Q: What does r²SCAN+U give for Na₃Cr₃VO₈ (C2, no. 5)?
A: The electron effective mass along b is 2.0 m_e and the electron effective mass along a direction 2° from [001] is 9.7 m_e.

Task: estimate the r²SCAN+rVV10 shifted to the HSE06 gap result for Cs₃ScPu₂Se₆ (C2/m, no. 12).
Answer: calculated energy difference ΔE (absorption onset minus band gap) 0.75 eV, photon energy at which the direct absorption coefficient reaches 10 μm⁻¹ 3.42 eV, direct absorption coefficient at 589 nm 0.00 per μm and η_max of an ideal 0.5 μm thick solar cell (direct transitions only) 6.0 %

Task: estimate the DFT (r2SCAN) result for CaPdAgIn (F-43m).
Answer: electronic density of states at the Fermi level N(E_F) 0.40 per eV per atom

Task: estimate the r²SCAN+rVV10 result for AgTe2 (P63/mmc).
Answer: electronic density of states at the Fermi level N(E_F) 0.46 per eV per atom

Q: What does DFT (r2SCAN) give for HfFe₅ (F4̄3m, no. 216)?
A: The shear modulus μ is 93.5 GPa, the elastic modulus is 236 GPa, the Poisson coefficient is 0.26, the crystallographic density D_x is 9.50 g/cm³, the bulk modulus −V(∂P/∂V) is 166 GPa and the universal elastic anisotropy (A_U) is 0.07.

Task: estimate the r²SCAN+U result for Bi₆VO₈(PO₄)₂ (C2, no. 5).
Answer: number of 6s electrons per bismuth atom in filled states 1.8, occupied Bi 6s band center relative to the valence band maximum -8.55 eV, number of 6p electrons per bismuth atom in filled states 1.3, occupied Bi 6p band center relative to the valence band maximum -4.10 eV, number of 3d electrons per vanadium atom in filled states 3.0 and occupied V 3d band center relative to the valence band maximum -3.06 eV

Q: What does DFT (r2SCAN) give for LiRhTiO4 (Imma)?
A: The E(VB) − E(VB−1) is 0.09 eV.

Task: estimate the r²SCAN+U shifted to the HSE06 gap result for K₄UNb₃O₁₂ (Im3̄m, no. 229).
Answer: direct absorption coefficient at 589 nm 0.00 per μm and η_max of an ideal 0.5 μm thick solar cell (direct transitions only) 0.8 %

Task: estimate the r²SCAN+rVV10 result for Tl3La2PuTe6 (C2/m).
Answer: closest Pu–Te contact distance 3.16 angstrom, closest La–Te contact distance 3.22 angstrom and closest Tl–Te contact distance 3.44 angstrom

Task: estimate the r²SCAN+rVV10 result for C₂H₄CdCl₂N₄ (P2₁/c, no. 14).
Answer: number of 4d electrons per cadmium atom in filled states 10, occupied Cd 4d band center relative to the valence band maximum -6.56 eV, number of 2p electrons per carbon atom in filled states 2.0, occupied C 2p band center relative to the valence band maximum -5.45 eV, number of 2p electrons per nitrogen atom in filled states 4.0 and occupied N 2p band center relative to the valence band maximum -4.41 eV

Task: estimate the DFT (r2SCAN) result for Ca₂MnGaS₅ (Cmc2₁, no. 36).
Answer: number of 3d electrons per manganese atom in filled states 5.3, occupied Mn 3d band center relative to the valence band maximum -3.16 eV, number of 4s electrons per gallium atom in filled states 0.9, occupied Ga 4s band center relative to the valence band maximum -8.36 eV, number of 4p electrons per gallium atom in filled states 1.7 and number of 3p electrons per sulfur atom in filled states 5.0

Q: What does DFT (r2SCAN) give for BaCa2LaRu (P4/mmm)?
A: The partial DOS of Ba 5d states at E_F per eV and Ba atom is 0.79, the partial DOS of Ca 3d states at E_F per eV and Ca atom is 0.27, the partial DOS of La 5d states at E_F per eV and La atom is 0.77, the partial DOS of La 4f states at E_F per eV and La atom is 0.084 and the partial DOS of Ru 4d states at E_F per eV and Ru atom is 0.40.